CHCHCHCHC* + O* → CCHCHCHC* + OH* on Ir(211) by rev-vdW-DF2 (remark: this method missed its lab check; the barrier may be far too high, as the path may not begin at the reactant's lowest pose) -> barrier height from the separately adsorbed reactants 1.38 eV
O-covered Cu(110) at a coverage of 16.7 O atoms/nm², starting from the clean surface, cell area 0.72 nm² by RPBE//r2SCAN+rVV10 (remark: a rebuilt layer, which a real surface needn't reach; r2SCAN+rVV10 missed its lab check on level shifts; r2SCAN+rVV10's magnetism here may be an artefact) -> work function Φ 4.93 eV, work function shift with respect to the unmodified surface 0.64 eV
the 180° domain wall on (11-20) in wurtzite Al0.667Ga0.333N, the armchair inversion boundary, one random arrangement of 240 sites by r2SCAN+rVV10 (remark: not checked against measurements) -> DW energy 334 mJ/m², mean DW migration barrier, planar wall, per step 319 mJ/m²
gas-phase reaction AlMe2(dmae) → AlMe2 + dmae, dmae: 2-dimethylaminoethoxo by a collision-limit estimate on CCSD(T)//PBE0-D3(BJ) (remark: not checked against measurements) -> maximum possible log10 k∞ at 200 °C, k∞ in s⁻¹ -44.2, maximum possible log10 k∞ at 300 °C, k∞ in s⁻¹ -32.9, maximum possible log10 k∞ at 400 °C, k∞ in s⁻¹ -25.0
SiO2(101) (α-cristobalite, 4.9 single silanols/nm²), reaction O-H* + SiMe3(NHSiMe3) → O-SiMe2(NHSiMe3)* + CH4 (first ligand exchange), simulation cell of area 1.63 nm² by transition-state theory on HSE06-D3(BJ)//r2SCAN+rVV10 with a CCSD(T) cluster correction (remark: r2SCAN+rVV10 missed its lab check on barriers) -> lg(k/s⁻¹) for passage over the barrier from the adsorbed state at 100 °C -14.6, lg(k/s⁻¹) for passage over the barrier from the adsorbed state at 200 °C -9.0, lg(k/s⁻¹) for passage over the barrier from the adsorbed state at 300 °C -5.3, lg(k/s⁻¹) for passage over the barrier from the adsorbed state at 400 °C -2.8
F-loss channel forming SiF(OH)2⁻ in DEA to gaseous SiF2(OH)2 by PBE0-D3(BJ)//ωB97X-D3(BJ) (remark: not checked against measurements) -> thermodynamic threshold (T = 0 K) 5.25 eV
atomic Cl adsorbed on Si-terminated hexagonal MoSi2(10-11) by r2SCAN+rVV10//rev-vdW-DF2 (remark: the same calculation in rev-vdW-DF2 missed its lab check) -> adsorption energy (negative values indicate binding) -3.73 eV, E_f (vs. HCl(g), H2(g)) -1.46 eV
the gas-phase dissociation GeH(OMe)3⁻ → Ge(OMe)3⁻ + H by ωB97M-V//ωB97X-D3(BJ) (remark: not checked against measurements; the ion is at best metastable) -> dissociation energy at 0 K 0.59 eV
the reaction SiCl(CH3)2* → SiClCH3* + CH3* on Mo(110) by harmonic transition-state theory on RPBE//rev-vdW-DF2 (remark: only an estimate, as no saddle converged; a reactant or product has no intact minimum) -> log10 k_b (s⁻¹ per site, unit coverages) at 300 °C 7.8
an isolated pair of neutral H and Cr atoms, lowest electronic state found, spin-unrestricted by scalar-relativistic r2SCAN -> excess of α over β electrons at an interatomic distance of 0.05 Å 5, excess of α over β electrons at an interatomic distance of 0.07 Å 5, excess of α over β electrons at an interatomic distance of 0.1 Å 5, excess of α over β electrons at an interatomic distance of 0.125 Å 5, excess of α over β electrons at an interatomic distance of 0.15 Å 5, excess of α over β electrons at an interatomic distance of 0.2 Å 5
Mo6InS8 [R-3, no. 148], cell and coordinates from the r²SCAN meta-GGA by PBEsol -> (ρ₀λ)_a, constant mean free path 43.5 ×10⁻¹⁶ Ω m², ρ₀λ product along c (constant mean free path approximation) 26.9 ×10⁻¹⁶ Ω m², product of bulk resistivity and electron mean free path ρ_0λ (constant λ, conductivity averaged over directions) 36.1 ×10⁻¹⁶ Ω m²
gaseous HfF3Cl, name: chlorotrifluorohafnium by ωB97M-V without VV10//ωB97X-D3(BJ) (remark: not checked against measurements) -> mean static electronic polarizability ⟨α⟩ 7.26 Å3